| Compound | Symmetry | Functional | Result |
|---|---|---|---|
| normal spinel MgGa2O4 | - | r2SCAN shifted to the HSE06 gap | onset of direct absorption at 10 per μm 6.01 eV; direct absorption at 589 nm 0.00 per μm; efficiency of an ideal solar cell 0.5 μm thick by direct absorption 0.0 % |
| NH4CdBr3 | Pnma, no. 62 | r2SCAN+rVV10 | gap slope with pressure 49.8 meV/GPa; calculated gap slope with log volume -1.11 eV; calculated least direct gap slope with log volume -1.23 eV; hydrostatic bulk modulus 22.2 GPa |
| LaPtCrO6 | P-31c | r2SCAN | magnetic moment 0.00 μB/atom |
| K4SnSb2F14 | P-1, no. 2 | HSE06 | calculated band gap 5.73 eV |
| Ni5CoSe8 | F-43m, no. 216 | r2SCAN | mean Bader basin volume (Ni) 11.3 Å³; mean Bader basin volume (Co) 13.7 Å³; mean Bader basin volume (Se) 22.5 Å³ |
| TaV5Mo2 | I4/mmm | r2SCAN | electrons per atom (filled shells, Ta 5d) 4.2; band centre from the Fermi level (filled shells, Ta 5d) -1.95 eV; electrons per atom (filled shells, V 3d) 3.9; band centre from the Fermi level (filled shells, V 3d) -1.49 eV; electrons per atom (filled shells, Mo 4d) 5.4; band centre from the Fermi level (filled shells, Mo 4d) -2.11 eV |
| V4Mo2O13 | P1, no. 1 | r2SCAN+U | gap slope with pressure -11.1 meV/GPa; calculated gap slope with log volume 0.73 eV; calculated least direct gap slope with log volume 1.25 eV; log moment slope with log volume -0.09; hydrostatic bulk modulus 66.3 GPa |
| CsTl2VCl6 | R-3 | HSE06 | sizes of the largest moments within atomic spheres (V) 1.76 μB |